{"formula": "Ga-Lu co-doped wurtzite AlN with 16.7% Ga and 16.7% Lu on the cation sites", "case": "stress-free, one quasi-random Al32Ga8Lu8N48 cell, single domain", "xc": "r2SCAN+rVV10", "remark": "not checked against measurements", "elastic stiffness C11 [GPa]": 325, "elastic stiffness C12 [GPa]": 141, "elastic stiffness C13 [GPa]": 119, "elastic stiffness C33 [GPa]": 296, "elastic stiffness C44 [GPa]": 97}
{"formula": "adsorbate-free CoSi2(111) cut to expose an intact Si-Co-Si sandwich layer", "case": "surface Co atom (bonded to 7 Si, and to O of the adsorbate; 0.5 Å below the adsorbate-free surface's top heavy atom) beside intact adsorbed OH, coverage 0.91 per nm²", "xc": "r2SCAN ΔSCF on r2SCAN+rVV10 geometries", "remark": "its lab check passed, but had no case like this; its calibration, in a metal, may not carry over", "Co 2p3/2 binding energy (referenced to the Fermi level, calibrated to one measured line) [eV]": 778.20}
{"formula": "Si(100)-(2×1), with one Cl on each dimer atom", "case": "etch step (*Si)2(*SiCl)SnCl + Cl2(g) → (*Si)(*SiCl)SnCl2 + *SiCl (Cl2 breaking the Sn-Si back bond; Sn in place of the reacting Si atom), 1.18 nm² cell", "xc": "r2SCAN+rVV10", "dipole change Δμ per cell along the outward surface normal (adsorbed-product state minus starting surface) [e Å]": -0.16}
{"formula": "H_i in amorphous InGaZnO4 with a low mass density of 5.53 g/cm³", "case": "charge +1, as a hydroxyl whose O is bonded to Zn at 2.05 Å, In at 2.12 Å, with the next O 2.5 Å from H", "xc": "r2SCAN meta-GGA", "remark": "a learned potential made the glass; this method's wavenumbers just missed their lab check", "calculated harmonic O-H stretch frequency [cm-1]": 3744, "bond length d(O-H) [Å]": 0.967, "QTAIM charge of H [e]": 0.57}
{"formula": "amorphous HfO2 with 6.7 F per nm²", "case": "reaction Hf* + 4 F* + Al(CH3)3(g) → Hf vacancy + HfF3(CH3)(g) + AlF(CH3)2(g) at a top Hf atom (originally bonded to 5 F and 1 O), 1.19 nm² cell", "xc": "HSE06-D3(BJ)//r2SCAN+rVV10", "remark": "r2SCAN+rVV10 missed its lab check on which materials etch; one patch of a glass that a learned potential made; the surface is metastable, as it has a lower form", "ΔE_overall per atom removed [eV]": 4.09}
{"formula": "amorphous Si3N4 slab bearing 4.3 NH2 and 4.3 NH per square nanometer of surface", "case": "etch step (*N)2SiF2 + H2O(g) → (*N)SiF2(OH) + *NH (H2O breaking the Si-N back bond; once the site has reacted with 1 HF), at the Si that starts bonded to F at 1.59, F at 1.61, N at 1.73 and N at 1.75 Å, whose 1.73 Å bond breaks, 1.16 nm² cell", "xc": "RPBE//r2SCAN+rVV10", "remark": "not checked against measurements; its edge-sharing tetrahedra may be unusually reactive; one patch of a glass that a learned potential made; one site of one small amorphous model; the surface is metastable, as it has a lower form", "reaction energy from separated reactants to product [eV]": 1.23}
{"formula": "P-doped Σ7 (0001) twist grain boundary in hcp Ru", "case": "one solute atom per 1.33 nm²", "xc": "r2SCAN meta-GGA", "remark": "only its sign was checked against measurements", "Rice-Wang strengthening energy per solute atom (positive = strengthening, negative = embrittling), solute left at its as-cleaved site [eV]": -0.74, "change in work of separation per unit area (solute left in its as-cleaved position) [J m⁻²]": -0.09}
{"formula": "Te-doped 3C-SiC (F-43m) with 6.25% of the C sites substituted (3.0×10²¹ cm⁻³)", "case": "periodic array of neutral dopants, at the undoped r2SCAN lattice, no spin-orbit coupling", "xc": "HSE06 on r2SCAN geometries", "remark": "not checked against measurements", "Fermi level position above the conduction band edge of the undoped host in the rigid-band approximation (RBA) at the same electron count [eV]": 1.439, "N(EF) of the undoped host with rigid bands filled to the same electron concentration [per eV per cm³]": 7.9e+21}